N_O near the SiO2/Si3N4 interface, 5.2 Å from interface 2 in a-SiO2, coordinated by 2 Si by DFT (r2SCAN) (remark: one site in one model; not converged with the cell's size; the same calculation in HSE06 missed its lab check) -> disproportionation energy U_eff for 2 D^q → D^(q+1) + D^(q−1), q = 0 2.03 eV
a-SiO2 with one OH per six Si and one extra Ag atom, charge -1 e, most stable site in each amorphous cell, cell-averaged by DFT (r2SCAN) (remark: the glass is a bond-switching model) -> Bader charge on the Ag atom 0.29 e, N↑ − N↓ 0.0 Bohr magnetons
one Xe atom on free-standing graphene with a six-atom hole (one ring), permeation TS by rev-vdW-DF2 on r²SCAN+rVV10 geometries -> μ_anti,max (PAW sphere) 0.48 Bohr magnetons, magnitude of the largest atomic moment in its PAW sphere 0.48 Bohr magnetons
bare Al(111), Cu atom (in C5H7CuO2; bonded to O, and to 3 Al of the surface) of the adsorbed product of the step Cu(acac)2 → Cu(acac)* + acac*, coverage 0.91 per nm² by RPBE ΔSCF on r²SCAN+rVV10 geometries (remark: not checked against measurements; the product may have lower forms; less sure for a transition metal in a compound) -> core-level Cu 2p3/2 binding-energy shift (relative to Cu bonded to 2 O and 2 C in gaseous Cu(hfac)(vtms), after adding the adsorbate-free surface's work function) -2.60 eV
amorphous InGaZnO_x (In/Ga/Zn molar ratio 1/3/2), Ga atom (bonded to 4 O; 2.61 Å from the defect) at interstitial H (charge -1; as H on metal; nearest metals Ga at 1.8 Å, In at 2.1 Å, Ga at 2.5 Å, Zn at 2.6 Å and Ga at 2.6 Å) by DFT (r2SCAN) (remark: such values missed their lab check; a learned potential made the glass; usually not the lowest form at this charge; the sign means little, as η is near 1) -> C_Q (e²qQ/h) of ⁷¹Ga 12.4 MHz, quadrupolar asymmetry 0.97
(0001) face of β-Si3N4 bearing 6.0 NH2 and 6.0 NH per 100 Å², reaction N-H* + N-Mg(C5H5)* → (N)2Mg* + CpH (later ligand exchange; following N-H* + MgCp2 → N-Mg(C5H5)* + CpH; the grafted Mg is bonded to one N and two NH2 of the surface), simulation box cross-sectional area: 1.50 nm2 by HSE06-D3(BJ)//r²SCAN+rVV10 -> vacuum-aligned lowest empty level of the slab after reaction and purge of any gaseous product -0.90 eV
reaction O3* → O2* + O* on Rh(211) precovered with 1.7 hfac per nm², 1.78 nm² cell, hfac: hexafluoroacetylacetonate by optB88-vdW//rev-vdW-DF2 (remark: not checked against measurements; it may split as it lands; the layer has a lower arrangement that the search missed; the search may have missed a lower arrangement of the layer) -> energy of reaction with all species adsorbed separately -2.65 eV
amorphous gallium zinc oxide with an atomic Ga:Zn ratio of 5:1, O atom (bonded to 3 Ga; 1.89 Å from the defect) at interstitial H (charge -1; as a hydroxyl; nearest metals Ga at 2.2 Å, Zn at 2.5 Å, Ga at 2.5 Å, Ga at 2.7 Å and Ga at 3.1 Å) by LAK on r²SCAN geometries (remark: such values missed their lab check; a learned potential made the glass; metals trap two of the electrons; includes a lasting rearrangement of the glass) -> ¹⁷O quadrupolar coupling constant C_Q 4.10 MHz
amorphous indium zinc oxide with an atomic In:Zn ratio of 2:1, O atom (bonded to 2 In and 1 Zn; 3.02 Å from the defect) at interstitial H (charge +1; as a hydroxyl; nearest metals Zn at 2.5 Å, In at 2.6 Å, In at 2.7 Å, In at 3.1 Å and Zn at 3.1 Å) by HSE06 on r²SCAN geometries (remark: such values missed their lab check; a learned potential made the glass; includes a lasting rearrangement of the glass) -> ¹⁷O quadrupolar coupling constant C_Q 5.88 MHz
aluminium nitride, P_Al center, total magnetic moment 1 μB for q = +1 and 0 μB for q = 0, metastable configuration at q = +1 by HISS + one-dimensional multiphonon theory with HSE06 coupling (remark: one charge is never the lowest (negative U); such values missed their lab check badly, and real capture can be far faster) -> direct NMP electron capture cross section, 300 K, charge state +1 4e-15 cm²
bare C54-TiSi2(001), surface Si atom (bonded to H, Si and 4 Ti; level with the adsorbate-free surface's top heavy atom) beside reacted H2Se (split into HSe (on Si and Ti) and H (on Si and Ti)), coverage 0.64 per nm² by r²SCAN on r²SCAN+rVV10 geometries (remark: the thin slab distorts; the surface is metastable, as it has a lower form; other products may be lower) -> ground-state q_Bader(Si) 0.01 e, q_Bader(Si) with the core hole (hole charge included) -0.62 e
reaction N2H4* → 2 NH2* on Ir(111) precovered with 1.9 hfac per nm², 1.61 nm² cell, hfac: hexafluoroacetylacetonate by RPBE//rev-vdW-DF2 (remark: the barrier may be too low, as DFT didn't follow the whole path; any barrier to entering the layer is left out) -> transition-state energy referenced to the vapour-phase reactant -0.41 eV
H-precovered GaN(000-1), neutral Zn atom on Ga's site, H on 3 of every 4 surface atoms, 1.05 nm² slab cell by rev-vdW-DF2//r²SCAN+rVV10 (remark: r2SCAN+rVV10 missed its lab check; may include the trapping of the dopant's carrier; the polar slab has an unscreened field) -> ΔE_seg from layer 6 to layer 2, negative when the atom prefers layer 2 -0.28 eV, ΔE(6→4), negative when favorable 0.01 eV
amorphous InGaZnO_x (In/Ga/Zn molar ratio 1/2/1), O atom (bonded to 1 In, 1 Ga and 1 Zn; 3.26 Å from the defect) at an O vacancy with one H 3.9 Å away (charge -1; as H on metal; the missing O was bonded to 1 In and 2 Ga; the metals nearest to the vacant site are In at 1.4 Å, Ga at 1.7 Å, Zn at 2.2 Å, Ga at 2.8 Å and Zn at 3.6 Å) by DFT (r2SCAN) (remark: such values missed their lab check; a learned potential made the glass; metals trap two of the electrons, and in HSE06 such forms are almost never as stable as charge +1) -> ¹⁷O quadrupolar coupling constant C_Q -3.56 MHz, quadrupolar asymmetry 0.26
P on the Si site near the interface of Si3N4 on Si(001), 1.2 Å from interface 1 on the Si side by HISS (remark: one site in one model; one charge is only metastable; the same calculation in HSE06 missed its lab check) -> ε(+1/0) − E_VBM, Si 1.68 eV, ε(+1/-1) − E_VBM, Si 1.64 eV, ε(0/-1) − E_VBM, Si 1.60 eV
the aqueous cleavage of the Si-O bond of Si(OH)3-OSi(OH)3 (a cluster model of SiO2) by HF, 2 further explicit waters, etchant at 1 mol/L, associative path by ωB97M-V/SMD//B3LYP-D4 (remark: this method missed its lab check) -> E_el(product complex) − E_el(separated reactants) -61.1 kJ/mol